DFT results

Ti2AgAl8 in No. 123 by HSE06 (remark: doubtful: it includes the strain energy of another functional's geometry) => formation energy -0.23 eV/atom
Ti3NiRh2 in P4/mmm by MS2 (remark: doubtful: it includes the strain energy of another functional's geometry) => formation energy -0.61 eV/atom